Computed values

compound & space group & case & functional & remark & result \\
\hline
CH$_3$C-covered Mo(111) & - & lateral cell area: 1.2 nm² & rev-vdW-DF2 & - & work function of the adsorbate-covered surface at 0.8 per nm² 4.05 eV; average Bader charge per adsorbate at a coverage of 0.8 nm⁻² -1.00 e; work function of the adsorbate-covered surface at 1.7 per nm² 3.87 eV; average Bader charge per adsorbate at a coverage of 1.7 nm⁻² -1.04 e; work function of the adsorbate-covered surface at 3.3 per nm² 3.51 eV; average Bader charge per adsorbate at a coverage of 3.3 nm⁻² -1.05 e \\
monoclinic Ga$_2$O$_3$ & - & Hf-on-Ga substitution, defect with net charge +1 on a six-coordinate (octahedral) Ga site & PBEsol (partly with r²SCAN force constants) + T-matrix & not checked against measurements; the defect's scattering is probably a little low; a weak resonance can come from the cell's size & resonance frequency for phonon scattering 2.1 THz \\
gas-phase reaction GeH2I2 → GeH2I + I & - & - & r²SCAN-D4//PBE0-D3(BJ) & - & DH_298 (bond dissociation enthalpy) 253.1 kJ mol⁻¹ \\
m-HfO$_2$(010) with TiN(001) top and bottom electrodes and 3.7 additional O atoms per nm² & - & O atom (bonded to 1 Ti at 2.08 Å and 3 Hf at 2.19 to 2.25 Å; 2.8 Å from the defect's centre; 2.1 Å into the monoclinic HfO2(010) from the electrode's outer plane) at an O vacancy (2.0 Å into the monoclinic HfO2(010) from the electrode's outer plane) in a stack & r²SCAN & one small model of the interface; includes a wider rearrangement of the stack; atoms move off their sites; the defect has rebonded away from its first site & Bader partial charge q of oxygen (ground state) -1.37 e; occupancy gain of the atom carrying the core hole (states within about ±1 eV of E$_F$) -0.01 \\
Al$_3$Sc & Pm-3m & randomly located aluminum vacancy defects (V_Al), 5.8 defects per 100 lattice sites, i.e. 8% of the Al sublattice & r²SCAN on PBEsol geometries & - & approximate percentage of the projected density of states at E$_F$ on Sc atoms 72 %; approximate percentage of the projected density of states at E$_F$ on Al atoms 28 % \\
gas-phase dissociative ionization e⁻ + AlH2(OiPr) → AlH2 + OiPr⁺ (rearranged) + 2 e⁻ & - & - & CCSD(T)//ωB97X-D3(BJ) & not checked against measurements & thermochemical threshold at 0 K 10.76 eV \\
a-InGaZnO (In:Ga:Zn = 10:1:1) & - & Ga atom (bonded to 5 O; 3.70 Å from the defect) at interstitial H (charge -1; as a hydroxyl; nearest metals In at 2.6 Å, In at 2.7 Å, In at 2.7 Å, In at 2.8 Å and In at 2.9 Å) & LAK on r²SCAN geometries & such values missed their lab check; a learned potential made the glass; it may ionize in a larger cell; metals trap two of the electrons, and in HSE06 such forms are almost never as stable as charge +1 & nuclear quadrupole coupling constant C_Q of ⁷¹Ga 15.1 MHz \\
reaction Co(cyclo[CCHCHCHCH])(CO)2* → Co(CO)2* + cyclo[CCHCHCHCH]* on Co/Si-terminated CoSi(100) & - & - & RPBE//rev-vdW-DF2 & the barrier may be far too high, as the path may not begin at the reactant's lowest pose; only an estimate, as no saddle converged & reaction barrier measured from the adsorbed reactant 0.83 eV \\
amorphous HfO$_2$ with 6.7 OH per 100 Å² of surface & - & reaction O-H* + HfCp(NMe2)3 → O-Hf(C5H5)(NMe2)2* + HNMe2 (HfCp(NMe2)3 = (cyclopentadienyl)tris(dimethylamido)hafnium) at a full inhibitor layer of butanoic acid (bound by nPrCOOH + OH* → C4H7O2* + H2O; 5.0 per nm²), less one molecule per cell,, slab cell with a surface area of 1.19 nm² & r²SCAN+rVV10 & not checked against measurements; a surface atom is drawn up, over an unknown barrier; an unconfirmed saddle; one patch of a glass that a learned potential made & TS energy relative to separated reactants 0.91 eV; activation barrier relative to the adsorbed state 1.88 eV; E$_{TS}$(inhibited) − E$_{TS}$(uninhibited), each at its best site 2.64 eV \\
IrCl(CO)$_3$_ads + BH$_2$_ads → Ir(CO)$_3$_ads + BH$_2$Cl_ads over Ir(111) & - & - & rev-vdW-DF2 & this method puts whole depositions too far uphill & reaction energy E$_{rxn}$, non-interacting separate adsorbates 0.03 eV \\
a-InGaZnO (In:Ga:Zn = 4:2:3) & - & In atom (neighbours O at 2.08, 2.15, 2.16, 2.22 and 2.25 Å; nearest metal In at 3.00 Å; 2.14 Å from the defect) at an O vacancy (charge +1; the missing O was bonded to 3 In; nearest metals In at 2.1 Å, In at 2.1 Å, In at 2.5 Å, Zn at 2.9 Å and In at 3.3 Å) & r²SCAN & not checked against measurements; a learned potential made the glass; it may ionize in a larger cell; this method's Ga and In couplings were 30 to 70% too small in two measured radicals; the isotropic part lacks core polarization; this form is never the stable one in HSE06 & ¹¹⁵In isotropic hyperfine coupling constant 1003 MHz; principal hyperfine parameter A$_{ii}$ of ¹¹⁵In (smallest in magnitude) 963 MHz; principal ¹¹⁵In hyperfine coupling constant of intermediate magnitude 967 MHz; strongest principal hyperfine coupling to the indium-115 nucleus 1078 MHz \\
Si$_2$N$_2$O & Cmc2$_1$ & Al-on-Si substitution, charge -1, C1 symmetry, atom: the defect's Al, with 1 O and 3 N as neighbours & RPBE at r²SCAN's lattice & - & largest wavenumber from the one-atom partial Hessian (rest of the lattice frozen) 551 cm-1 \\
the reaction CH3C(O)2CHC(CH2)O* → CH3C(O)2CHC(CH)O* + H* on Ru(10-11) & - & - & RPBE//rev-vdW-DF2 & - & reaction barrier measured from the adsorbed reactant 1.07 eV \\
O-covered TiN(111) (1 ML O in the sites the next N layer would occupy), 1/3 of the O carrying H & - & bis(cyclopentadienyl)dimethylhafnium adsorbed, slab cell with a surface area of 0.93 nm² & r²SCAN+rVV10 & not checked against measurements & energy of molecular adsorption, with negative values meaning bound -1.02 eV \\
bare (110) face of tungsten & - & reaction Mo(NMe2)4 → Mo(NMe2)3* + NMe2* (Mo(NMe2)4 = tetrakis(dimethylamido)molybdenum) at a full inhibitor layer of (dimethylamino)trimethylsilane (bound by SiMe3(NMe2) → SiC5H14N* + ½ H2; 2.0 per nm²), slab cell with a surface area of 1.48 nm² & r²SCAN+rVV10 & the inhibitors move aside, over an unknown barrier & r‡(Mo–N) for the reacting atoms 2.74 angstrom; r‡(N–W) for the reacting atoms 3.37 angstrom \\
gas-phase oxidative addition MoCp2 + SiH2Cl2 → MoH(SiHCl2)Cp2 & - & - & ωB97X-D3(BJ) & - & atomic charge of Mo in the first reactant from Hirshfeld population analysis 0.36 e; Si–H interatomic distance for the bond undergoing reaction in the second reactant 1.47 angstrom; BO_Mayer(Si–H) of the reacting bond in reactant 2 0.94; Hirshfeld charge on Si in the second reactant 0.35 e \\
amorphous InGaZnO$_4$ with a low mass density of 5.53 g cm⁻³ & - & Zn atom (bonded to 4 O; 2.48 Å from the defect) at interstitial H (charge -1; as a hydroxyl; nearest metals Zn at 2.5 Å, Zn at 2.5 Å, Zn at 2.7 Å, Zn at 3.2 Å and Zn at 3.6 Å) & LAK on r²SCAN geometries & such values missed their lab check; a learned potential made the glass; it may ionize in a larger cell; metals trap two of the electrons, and in HSE06 such forms are almost never as stable as charge +1; includes a lasting rearrangement of the glass & zinc-67 quadrupolar coupling C_Q 10.4 MHz \\
α-cristobalite SiO$_2$(101) surface with a single-silanol density of 4.9 nm⁻² & - & reaction O-SiMe2(NMe2)* + MeOH → O-SiMe2(OMe)* + HNMe2 (co-reactant's ligand exchange; following O-H* + SiMe2(NMe2)2 → O-SiMe2(NMe2)* + HNMe2; the grafted Si is bonded to one O of the surface), lateral cell area of 1.63 nm² & r²SCAN+rVV10 & not checked against measurements; includes a rearrangement after desorption; the by-product is still bonded & energy needed to release the adsorbed product into the gas phase -0.57 eV \\
initially bare amorphous Al2O3, after adsorbing 2.7 HCl per nm² & - & 1.11 nm² cell & r²SCAN+rVV10 & a rebuilt layer, which a real surface needn't reach; one patch of a glass that a learned potential made & mean atoms-in-molecules (AIM) charge by Bader partitioning for added H with O coordination number 1 0.63 e; average H-O distance for added H with 1 bonded O neighbors 0.987 angstrom \\
wurtzite GaN & P63mc & interstitial Pd & HSE06 & a lower state may be missing; this method missed its lab check on levels & zero-phonon line (ZPL) for electron capture at q = +1 2.12 eV; reorganization energy for electron capture by the q = +1 defect 0.78 eV; mean phonon energy of the q → q − 1 electron-capture transition with q = +1 62 meV; Huang–Rhys factor (lower bound) for electron capture in the +1 charge state 12.5; classical energy barrier to non-radiative electron capture by the defect in charge state +1 0.58 eV; vertical emission energy for radiative electron capture by the +1 state 1.34 eV \\
brookite TiO2 with 2 Pb for Ti and 2 O vacancies in 8 formula units & - & lowest arrangement found, stress-free, space group P21 & r²SCAN+rVV10 & not checked against measurements; the brookite cell is probably only metastable; the brookite cell is partly reconstructed; the brookite cell's phonons weren't tested & average length of the bonds to lead 2.396 angstrom; effective number of neighbours coordinating lead 4.3; average length of the bonds to titanium 1.911 angstrom; effective number of neighbours coordinating titanium 5 \\
cubic BN & - & interstitial Li atom, net charge +1 e & r²SCAN & - & d(Li–N) for the 4 closest N atoms 1.62 angstrom; Li–N stretching force constant for the 4 nearest N neighbors 15.1 eV/Å²; d(Li–B) for the 6 closest B atoms 1.90 angstrom; Li–B stretching force constant for the 6 nearest B neighbors 6.9 eV/Å² \\
reaction Co(Me-amd)* → Co* + Me-amd* on Si-terminated CoSi2(111) & - & Me-amd: N,N'-dimethylacetamidinate & rev-vdW-DF2 & this method missed its lab check; no saddle was found on the path & forward barrier on the proposed reaction coordinate, measured from the adsorbed reactant 0.98 eV \\
amorphous In-Ga-Zn oxide (In:Ga:Zn = 2:1:2) & - & O vacancy (charge +1) & LAK on r²SCAN geometries & not checked against measurements; a learned potential made the glass; such forms are almost never the stable ones; some sites may ionize in a larger cell; some sites aren't minima in HSE06 & second-moment width √M$_2$ of the whole EPR spectrum from In, Ga and H hyperfine couplings (mean value for 24 sites) 139.4 mT; standard deviation σ of the entire electron paramagnetic resonance spectrum due to indium, gallium and hydrogen hyperfine splittings, smallest of 24 sites 17.5 mT; σ of the entire EPR pattern (In, Ga and H hfs), max of 24 sites 492.8 mT; 1σ spread over 24 sites in the rms width of the full EPR spectrum due to In, Ga and H hyperfine splittings 140.6 mT \\
polar o-HfO$_2$ with 3.12% of the cations replaced by Mg and 1.56% of the O sites left vacant as compensation & - & film orientation (111), +1% biaxial strain, single quasi-random Hf$_{31}$MgO$_{63}$ supercell, lowest unconstrained path located for switching 32 formula units & GGA-PBEsol & not checked against measurements & ferroelectric switching barrier 54.5 meV per formula unit \\
silicon (100) surface, initially bare with p(2×2) buckled dimers, after adsorption of 6.8 × 10¹⁴ HF molecules/cm² & - & removal of one surface atom as SiF2(g), A = 1.18 nm² per surface cell & RPBE//r²SCAN+rVV10 & not checked against measurements; a rebuilt layer, which a real surface needn't reach; an upper bound & lowest-energy removal cost among the sites examined, any ligands taken off the surface 1.64 eV \\
CH3Cl adsorbed on Ru/Si-terminated CsCl-type RuSi(110) & - & - & rev-vdW-DF2 & - & nearest-neighbour Cl_ads–Ru_surf distance 2.57 angstrom; maximum C–H bond distance in the adsorbate 1.10 angstrom; C–Cl bond length in the adsorbate 1.81 angstrom \\
the gas-phase dissociative electron attachment e⁻ + SOBr2 → SOBr⁻ + Br & - & - & CCSD(T)//ωB97X-D3(BJ) & not checked against measurements; a ground state's spin is unsure & thermochemical threshold at 0 K -0.49 eV \\
He + Mn system (two neutral atoms in free space) & - & energetically most favorable electronic state identified & scalar-relativistic r²SCAN & - & highest occupied orbital eigenvalue ε$_H$ at 3.25 Å -4.49 eV \\
*AlH(CH$_3$) → *AlH + *CH$_3$ on the Al-terminated (110) facet of Al$_3$Ti & - & - & harmonic transition-state theory on optB88-vdW//rev-vdW-DF2 & the same calculation in rev-vdW-DF2 missed its lab check on barriers; the saddle is mainly another motion than the bond's breaking & log10(k$_1$/s⁻¹), forward step, T = 200 °C 6.9; log10(k$_1$/s⁻¹), forward step, T = 300 °C 7.9; log10(k$_1$/s⁻¹), forward step, T = 400 °C 8.6; lg(k$_{rev}$/s⁻¹) at 300 °C, site-normalised, unit coverages 11.4 \\
S + Te system (two neutral atoms in free space) & - & lowest-lying state found, measured from the free-atom dissociation limit & scalar-relativistic Hartree-Fock & not checked against measurements; the basis may hold a barely bound electron too tightly & potential energy of interaction with the atoms 0.4 Å apart 2811.0 eV \\
amorphous In-Ga oxide (In:Ga = 1:2) & - & In atom (bonded to 6 O; 3.89 Å from the defect) at interstitial H (charge +1; as a hydroxyl; nearest metals Ga at 2.3 Å, In at 2.5 Å, In at 2.5 Å, Ga at 2.7 Å and Ga at 2.9 Å) & LAK on r²SCAN geometries & such values missed their lab check, which had only other elements; a learned potential made the glass & ¹¹⁵In C_Q 122 MHz \\